We ran DFT-PBE on ScSb3Se3Te3 [Cm, monoclinic] and found that its minimum first-shell coordination distance d_min of Sb is 2.724 Å and its longest Sb–neighbour distance in the first coordination sphere is 3.947 Å.